formula & system & theory & remark & result \\
\hline
amorphous indium gallium zinc oxide with an atomic ratio of In:Ga:Zn = 10:1:1 & O atom (bonded to 3 In and 1 Ga; 2.64 Å from the defect) at an O vacancy holding one H (charge +1; as H on metal; the missing O was bonded to 3 In and 1 Ga; nearest metals Ga at 1.8 Å, In at 2.2 Å, In at 2.5 Å, In at 2.8 Å and In at 3.6 Å) & HSE06 on r²SCAN geometries & such values missed their lab check; a learned potential made the glass; the structure isn't a minimum in HSE06 & electric quadrupole coupling constant C_Q of the O-17 nucleus -2.24 MHz \\
amorphous indium gallium zinc oxide with an atomic ratio of In:Ga:Zn = 2:1:2 & O atom (bonded to 1 Ga and 3 Zn; 3.47 Å from the defect) at an O vacancy holding two H (charge +2; as one H on metal and a hydroxyl; the missing O was bonded to 2 In and 1 Zn; nearest metals In at 1.8 Å, Zn at 2.5 Å, Zn at 2.7 Å, In at 2.8 Å and Zn at 3.2 Å) & LAK on r²SCAN geometries & such values missed their lab check; a learned potential made the glass; the structure isn't a minimum in HSE06; includes a lasting rearrangement of the glass & electric quadrupole coupling constant C_Q of the O-17 nucleus 2.40 MHz \\
indium zinc oxide (amorphous, 1 In per 5 Zn) & O atom (bonded to 4 Zn; 2.50 Å from the defect) at an O vacancy with one H 4.0 Å away (charge -1; as H on metal; the missing O was bonded to 4 Zn; the metals nearest to the vacant site are In at 1.9 Å, Zn at 2.0 Å, Zn at 2.0 Å, Zn at 2.0 Å and In at 3.2 Å) & LAK on r²SCAN geometries & such values missed their lab check; a learned potential made the glass; it may ionize in a larger cell; metals trap two of the electrons, and in HSE06 such forms are almost never as stable as charge +1; the sign means little, as η is near 1 & electric quadrupole coupling constant C_Q of the O-17 nucleus 2.72 MHz \\
amorphous indium gallium zinc oxide with an atomic ratio of In:Ga:Zn = 2:3:1 & O atom (bonded to 3 Ga at 1.86 to 1.90 Å), quenched structure 8, no defects & r²SCAN with semicore states & such values missed their lab check; a learned potential made the glass & electric quadrupole coupling constant C_Q of the O-17 nucleus 5.98 MHz \\
indium gallium oxide (amorphous, 1 In per 5 Ga) & O atom (bonded to 1 In and 2 Ga at 1.98 to 2.08 Å), quenched structure 7, no defects & LAK on r²SCAN geometries & such values missed their lab check; a learned potential made the glass & electric quadrupole coupling constant C_Q of the O-17 nucleus -3.87 MHz \\
amorphous indium gallium zinc oxide with an atomic ratio of In:Ga:Zn = 1:1:2 & O atom (bonded to 1 In and 2 Zn; 3.07 Å from the defect) at an O vacancy (charge +2; the missing O was bonded to 2 In and 2 Zn; nearest metals Zn at 2.3 Å, In at 2.3 Å, In at 2.3 Å, Zn at 2.8 Å and Zn at 3.2 Å) & HSE06 on r²SCAN geometries & such values missed their lab check; a learned potential made the glass & electric quadrupole coupling constant C_Q of the O-17 nucleus 5.68 MHz \\
indium gallium oxide (amorphous, 2 In per 1 Ga) & O atom (neighbours In at 2.02 Å (which has 5 O), In at 2.05 Å (5 O), In at 2.19 Å (6 O); 2.14 Å from the defect) at an O vacancy (charge +2; the missing O was bonded to 4 In; nearest metals In at 2.3 Å, In at 2.3 Å, In at 2.5 Å, In at 2.7 Å and Ga at 3.8 Å) & r²SCAN & such values missed their lab check; a learned potential made the glass & electric quadrupole coupling constant C_Q of the O-17 nucleus 6.10 MHz; electric field gradient asymmetry parameter 0.55 \\
indium zinc oxide (amorphous, 2 In per 1 Zn) & O atom (bonded to 2 In and 2 Zn; 3.98 Å from the defect) at interstitial H (charge -1; as a hydroxyl; nearest metals In at 2.4 Å, In at 2.5 Å, Zn at 2.6 Å, In at 2.7 Å and In at 2.8 Å) & HSE06 on r²SCAN geometries & such values missed their lab check; a learned potential made the glass; it may ionize in a larger cell; metals trap two of the electrons, and in HSE06 such forms are almost never as stable as charge +1; includes a lasting rearrangement of the glass & electric quadrupole coupling constant C_Q of the O-17 nucleus 2.52 MHz \\
indium gallium oxide (amorphous, 1 In per 2 Ga) & O atom (bonded to 1 In and 2 Ga at 1.86 to 2.18 Å), quenched structure 7, no defects & LAK on r²SCAN geometries & such values missed their lab check; a learned potential made the glass & electric quadrupole coupling constant C_Q of the O-17 nucleus 4.86 MHz \\
amorphous In-Ga-Zn oxide (In:Ga:Zn = 1:3:6) & O atom (bonded to 1 In, 2 Ga and 1 Zn; 3.11 Å from the defect) at an O vacancy (charge 0; the missing O was bonded to 2 Ga and 1 Zn; nearest metals Ga at 1.5 Å, Ga at 1.6 Å, Zn at 2.4 Å, Ga at 3.3 Å and Zn at 3.5 Å) & r²SCAN & such values missed their lab check; a learned potential made the glass & electric quadrupole coupling constant C_Q of the O-17 nucleus -2.76 MHz; electric field gradient asymmetry parameter 0.70 \\
indium zinc oxide (amorphous, 1 In per 2 Zn) & O atom (bonded to 3 Zn; 2.74 Å from the defect) at an O vacancy with two H 4.3 Å away (charge 0; as two H on metals; the missing O was bonded to 4 In; the metals nearest to the vacant site are In at 2.2 Å, In at 2.7 Å, In at 2.7 Å, In at 2.9 Å and Zn at 3.0 Å) & LAK on r²SCAN geometries & such values missed their lab check; a learned potential made the glass; includes a lasting rearrangement of the glass & electric quadrupole coupling constant C_Q of the O-17 nucleus 4.20 MHz \\
amorphous indium gallium zinc oxide with an atomic ratio of In:Ga:Zn = 4:1:1 & O atom (bonded to 3 In at 2.00 to 2.15 Å), quenched structure 6, no defects & LAK on r²SCAN geometries & such values missed their lab check; a learned potential made the glass & electric quadrupole coupling constant C_Q of the O-17 nucleus 5.16 MHz \\
amorphous In-Zn oxide (In:Zn = 1:1) & O atom (bonded to 2 In and 2 Zn; 3.45 Å from the defect) at an O vacancy (charge +2; the missing O was bonded to 4 In; nearest metals In at 2.3 Å, In at 2.5 Å, In at 2.7 Å, In at 2.8 Å and Zn at 3.1 Å) & r²SCAN & such values missed their lab check; a learned potential made the glass; includes a lasting rearrangement of the glass & electric quadrupole coupling constant C_Q of the O-17 nucleus 2.04 MHz; electric field gradient asymmetry parameter 0.76 \\
gallium zinc oxide (amorphous, 2 Ga per 1 Zn) & O atom (bonded to 1 Ga and 3 Zn; 3.44 Å from the defect) at interstitial H (charge -1; as a hydroxyl; nearest metals Ga at 2.4 Å, Zn at 2.5 Å, Zn at 3.1 Å, Ga at 3.1 Å and Zn at 3.2 Å) & LAK on r²SCAN geometries & such values missed their lab check; a learned potential made the glass; it may ionize in a larger cell; metals trap two of the electrons & electric quadrupole coupling constant C_Q of the O-17 nucleus -2.25 MHz \\
amorphous In-Zn oxide (In:Zn = 5:1) & O atom (bonded to 3 In; 3.28 Å from the defect) at an O vacancy (charge +2; the missing O was bonded to 3 In; nearest metals In at 2.1 Å, In at 2.1 Å, In at 2.7 Å, Zn at 3.0 Å and In at 3.8 Å) & r²SCAN & such values missed their lab check; a learned potential made the glass & electric quadrupole coupling constant C_Q of the O-17 nucleus -4.07 MHz; electric field gradient asymmetry parameter 0.74 \\
gallium zinc oxide (amorphous, 1 Ga per 5 Zn) & O atom (bonded to 4 Zn at 1.95 to 2.03 Å), quenched structure 5, no defects & r²SCAN with semicore states & such values missed their lab check; a learned potential made the glass; the sign means little, as η is near 1 & electric quadrupole coupling constant C_Q of the O-17 nucleus 1.70 MHz \\